r²SCAN gives LaFe2C2 [Fddd] a states at the Fermi level per eV per atom of its element (La 5d) of 0.31, a states at the Fermi level per eV per atom of its element (La 4f) of 0.054, a states at the Fermi level per eV per atom of its element (Fe 3d) of 0.67 and a states at the Fermi level per eV per atom of its element (C 2p) of 0.11.

r²SCAN gives VCu3Au4 [Pmma] a states at the Fermi level per eV per atom of its element (V 3d) of 1.17, a states at the Fermi level per eV per atom of its element (Cu 3d) of 0.075 and a states at the Fermi level per eV per atom of its element (Au 5d) of 0.069.

r²SCAN predicts that Ni2Cu6Au [R-3m] has a states at Fermi level with spin-orbit coupling of 0.42 per eV per atom.

r2SCAN+rVV10 predicts that K2Ag3Br8 [C2/m] has a states at the Fermi level of 0.48 per eV per atom.

r²SCAN gives HfGa2Ge [I4/mmm] a states at Fermi level with spin-orbit coupling of 0.58 per eV per atom.

r²SCAN predicts that Zr5Ge3P [P63/mcm] has a resistivity times mean free path along worst axis of 30.3 ×10⁻¹⁶ Ω m².

r2SCAN+U predicts that wolframite-type MnWO4 has an elastic constant (C11) of 207 GPa, an elastic constant (C12) of 97.6 GPa, an elastic constant (C13) of 110 GPa, an elastic constant (C22) of 188 GPa, an elastic constant (C23) of 95.5 GPa and an elastic constant (C33) of 271 GPa.

r²SCAN predicts that LaZnAsN [P63mc] has an interband ε2 (3 eV) of 0.09 and an interband ε2 (5 eV) of 12.

r²SCAN predicts that L21 PrAu2In has a states at the Fermi level per eV per atom of its element (Pr 5d) of 0.61, a states at the Fermi level per eV per atom of its element (Au 5d) of 0.077, a states at the Fermi level per eV per atom of its element (In 5s) of 0.025 and a states at the Fermi level per eV per atom of its element (In 5p) of 0.51.

r²SCAN predicts that Mo2FeNi [P4/mmm] has a states at the Fermi level of 0.71 per eV per atom.

r2SCAN+rVV10 predicts that TlZnInCl4 [P21/m] has a gap slope with pressure of -131 meV/GPa, a theoretical gap slope with log volume of 2.34 eV, a theoretical least direct gap slope with log volume of 1.96 eV and a hydrostatic bulk modulus of 17.8 GPa.

HSE06 gives Sr2CaF7 [C2/m] a sizes of the largest moments within atomic spheres (F) of 0.77 μB.

r2SCAN+U+rVV10 predicts that V(OH)Cl [R3m] has an energy above hull of 42 meV/atom and a density of 3.29 g/cm³.

r²SCAN predicts that SmPdZn [P-62m] has an elastic constant (C11) of 125 GPa, an elastic constant (C12) of 69.8 GPa, an elastic constant (C13) of 78.6 GPa, an elastic constant (C33) of 121 GPa and an elastic constant (C44) of 34.0 GPa.

r2SCAN with spin–orbit coupling gives KAlTe2 [C2/c] a r2SCAN gap with the coupling of 2.46 eV.

r²SCAN gives ZrNiRhPt [Pmmm] a quadrupole coupling size (Ni) of 4.52 MHz, a highest NQR line (Ni) of 2.42 MHz, a field gradient Vzz (Rh) of -6.90 ×10²¹ V/m² and a field gradient's asymmetry (Rh) of 0.60.

r2SCAN+rVV10 gives C8H14O8 [P-1] an elastic constant (C44) of 8.6 GPa, an elastic constant (C55) of 7.7 GPa, an elastic constant (C66) of 12.0 GPa, an elastic constant (C14) of 0.8 GPa, an elastic constant (C15) of 0.3 GPa and an elastic constant (C16) of 3.2 GPa.

r²SCAN predicts that Ca2BiZnO5 [Cmc21] has a nearest neighbours (Zn–O) of 1.95 Å, a nearest neighbours (Bi–O) of 2.18 Å and a nearest neighbours (Ca–O) of 2.31 Å.

r²SCAN predicts that Y3RhIn3Ge2 [P-62m] has a field gradient Vzz (Y) of 2.45 ×10²¹ V/m², a field gradient's asymmetry (Y) of 0.50, a field gradient Vzz (Rh) of 3.83 ×10²¹ V/m², a field gradient's asymmetry (Rh) of 0.00, a field gradient Vzz (In) of -15.7 ×10²¹ V/m² and a field gradient's asymmetry (In) of 0.27.

r²SCAN gives La2Pd2Al [P4/mbm] an interband ε2 (0.5 eV) of 68, an interband ε2 (0.75 eV) of 60, an interband ε2 (1 eV) of 31, an interband ε2 (1.25 eV) of 25, an interband ε2 (1.5 eV) of 20 and an interband ε2 (2 eV) of 17.

r²SCAN gives ScPtGaGe [C2/m] a field gradient Vzz (Sc) of 1.81 ×10²¹ V/m², a field gradient's asymmetry (Sc) of 0.96, a quadrupole coupling size (Sc) of 9.64 MHz, a highest NQR line (Sc) of 1.86 MHz, a field gradient Vzz (Ga) of 2.48 ×10²¹ V/m² and a field gradient's asymmetry (Ga) of 0.96.

r2SCAN+rVV10 predicts that Rb8OBr3Cl3 [R-3m] has a quadrupole coupling size (Br) of 10.1 MHz, a highest NQR line (Br) of 5.59 MHz, a field gradient Vzz (Cl) of 0.36 ×10²¹ V/m², a field gradient's asymmetry (Cl) of 0.69, a quadrupole coupling size (Cl) of 0.704 MHz and a highest NQR line (Cl) of 0.379 MHz.

r2SCAN+U shifted to the HSE06 gap predicts that Mg30MnTiO32 [P4/mmm] has a refractive index at long wavelengths of 1.74, an electronic permittivity of 3.03, a refractive index at 589 nm of 1.76, a birefringence at long wavelengths of 0.004, a birefringence at 589 nm of 0.005 and an onset of direct absorption at 1 per μm of 2.90 eV.

r²SCAN predicts that Mn5FeCo4 [P4/mmm] has a net moment of 1.82 μB per atom.

r²SCAN predicts that K3TeF7 [Cm] has a mean electron mass of 2.40 electron masses.

r²SCAN predicts that LaRuGeF [P4/nmm] has a colour CIELAB (L*) of 70, a colour CIELAB (a*) of 1, a colour CIELAB (b*) of 8 and a colour CIELAB (C*) of 8.

r2SCAN shifted to the HSE06 gap predicts that Cu3V2O8 [P21/c] has an onset of direct absorption at 1 per μm of 3.27 eV, a theoretical onset above band gap of 0.01 eV, an onset of direct absorption at 10 per μm of 3.57 eV, a direct absorption at 589 nm of 0.00 per μm and an efficiency of an ideal solar cell 0.5 μm thick by direct absorption of 2.4 %.

r²SCAN gives MgAu2Al [P63/mmc] a plasma frequency of 6.50 eV, a rms Fermi velocity of 12.0 ×10⁵ m/s, a resistivity times mean free path of 14.3 ×10⁻¹⁶ Ω m², a lowest plasma frequency of 5.01 eV, a highest plasma frequency of 7.14 eV and a resistivity times mean free path along best axis of 12.1 ×10⁻¹⁶ Ω m².

r²SCAN predicts that Ni5InSe [P4/mmm] has a volume of 13.0 Å³ per atom.

r²SCAN gives Y3MgN [Pm-3m] a mean Bader basin volume (Y) of 21.3 Å³, a mean Bader basin volume (Mg) of 35.3 Å³ and a mean Bader basin volume (N) of 16.9 Å³.

r²SCAN gives Mg4Au2In5 [P2/m] an interband ε2 (3 eV) of 6.9 and an interband ε2 (5 eV) of 1.9.

r²SCAN predicts that WMoFeB2 [Imm2] has a mean Bader basin volume (W) of 13.1 Å³, a mean Bader basin volume (Mo) of 12.4 Å³, a mean Bader basin volume (Fe) of 9.8 Å³ and a mean Bader basin volume (B) of 8.2 Å³.